Computed values

GGA-PBEsol run on Cu2HfSe2Te in C2/m finished: formation energy = -0.64 eV atom⁻¹
mBEEF run on PtTiY in P-62m (remark: doubtful: it includes the strain energy of another functional's geometry) finished: formation energy = -0.91 eV atom⁻¹
PET-OMat-S+D3(BJ) (machine-learned potential) run on Zn3YN3 in P63/mmc finished: formation energy = -0.59 eV atom⁻¹
LDA run on Mo2WTa in Immm (remark: doubtful: it includes the strain energy of another functional's geometry) finished: formation energy = -0.09 eV atom⁻¹
r²SCAN run on Al3InO6 in Cm finished: formation energy = -2.83 eV atom⁻¹
r²SCAN run on WV2Si5Ge in C2 finished: formation energy = -0.32 eV atom⁻¹
LDA run on Bi2PdCa6 in P-62m (remark: doubtful: it includes the strain energy of another functional's geometry) finished: formation energy = -0.69 eV atom⁻¹
AM05 run on Al4ScY3 in P4/mmm (remark: doubtful: it includes the strain energy of another functional's geometry) finished: formation energy = -0.43 eV atom⁻¹
GGA-PBEsol run on B4AlSbP2As2 in Imm2 finished: formation energy = -0.02 eV atom⁻¹
GGA-PBEsol run on TaCoRu in Imma finished: formation energy = -0.16 eV atom⁻¹
MACE-MPA-0 (machine-learned potential) run on NiCo3Mn4 in P4/mmm finished: formation energy = -0.06 eV atom⁻¹
GGA-PBEsol run on BaSr3O8 in Pmm2 finished: formation energy = -1.96 eV atom⁻¹
PET-OMat-S (machine-learned potential) run on Ga2AlZn3Au6Sr3 in F222 finished: formation energy = -0.58 eV atom⁻¹
r2SCAN+D3(BJ) run on PtPdSeS3 in Cm finished: formation energy = -0.38 eV atom⁻¹
HSE06 run on InCuPtMg in F-43m (remark: doubtful: it includes the strain energy of another functional's geometry) finished: formation energy = -0.54 eV atom⁻¹
PET-OMat-S (machine-learned potential) run on Co2Sb3 in R-3c finished: formation energy = -0.11 eV atom⁻¹
HSE06 run on TiHfSi in Pnma (remark: doubtful: it includes the strain energy of another functional's geometry) finished: formation energy = -0.77 eV atom⁻¹
MACE-MPA-0 (machine-learned potential) run on Sn2Al2Au4SrBa in Imma finished: formation energy = -0.62 eV atom⁻¹
MACE-MPA-0 (machine-learned potential) run on LaMg3Ca2 in P4/mmm finished: formation energy = -0.09 eV atom⁻¹
r²SCAN run on Sc4CP2 in Pbam finished: formation energy = -1.26 eV atom⁻¹
SevenNet-l3i5+D3(BJ) (machine-learned potential) run on BiIrS in Pca21 finished: formation energy = -0.38 eV atom⁻¹
optPBE-vdW run on TlMgCsTe2 in C2/m (remark: doubtful: it includes the strain energy of another functional's geometry) finished: formation energy = -0.84 eV atom⁻¹
HSE06 run on Nb3Ti2N5 in C2/m (remark: doubtful: it includes the strain energy of another functional's geometry) finished: formation energy = -1.37 eV atom⁻¹
HSE06 run on Fe4As4Te3Se in P1 finished: formation energy = -0.01 eV atom⁻¹